Computed values

1. CuPtSbS3 (P212121): r²SCAN number of electrons in occupied 5p states per Sb atom 2.5, number of electrons in occupied 3p states per S atom 4.6, centre of gravity of the occupied S 3p states with respect to the top of the valence band -4.13 eV
2. rhombohedral NaCeSeS (No. 160): r2SCAN+rVV10 Ce–S nearest-neighbor distance 2.86 angstrom, Ce–Se nearest-neighbor distance 2.97 angstrom, Na–S nearest-neighbor distance 2.99 angstrom
3. trigonal Pd<sub>2</sub>InSe<sub>3</sub> (No. 164): r²SCAN Pd–Se nearest-neighbor distance 2.49 angstrom, Pd–In nearest-neighbor distance 2.86 angstrom
4. orthorhombic FeCo<sub>14</sub>Ga (No. 65): r²SCAN heat of formation -0.05 eV/atom
5. KCrVCl6 (P-31c): r2SCAN+U+rVV10 heat of formation -1.68 eV/atom
6. rhombohedral Tl<sub>4</sub>Ba<sub>3</sub>O<sub>9</sub> (No. 146): r²SCAN computed minimum direct band gap with spin-orbit coupling 0.40 eV
7. luzonite Cu<sub>3</sub>AsS<sub>4</sub>: r²SCAN number of electrons in occupied 3d states per Cu atom 9.7, mean energy of the filled copper 3d states measured from the Fermi level -2.42 eV, number of electrons in occupied 4s states per As atom 1.6, mean energy of the filled arsenic 4s states measured from the Fermi level -13.36 eV, number of electrons in occupied 4p states per As atom 2.7, number of electrons in occupied 3p states per S atom 4.7
8. Al2VO5 (Cmcm): r2SCAN+U electric field gradient V<sub>zz</sub> at Al -2.15 ×10²¹ V/m², Al quadrupolar asymmetry parameter η<sub>Q</sub> 0.98, abs(C<sub>Q</sub>) for Al 7.64 MHz, maximum aluminum nuclear quadrupole resonance (NQR) frequency 2.03 MHz, electric field gradient V<sub>zz</sub> at V 11.3 ×10²¹ V/m², V quadrupolar asymmetry parameter η<sub>Q</sub> 0.28